DFT results

formula	symmetry	functional	result
ZnCd4Se2Te3	Cm, #8	r2SCAN	calculated Eg 0.81 eV
PdGa2F5	P4/mmm	SevenNet-l3i5 (machine-learned potential)	E_form -1.39 eV/atom
CsRbTeSe	P3m1, #156	r2SCAN	direction-averaged hole mass mh (harmonic mean) 1.839 m0
Co2NiGa	P4/mmm, #123	HSE06	E_form -0.30 eV/atom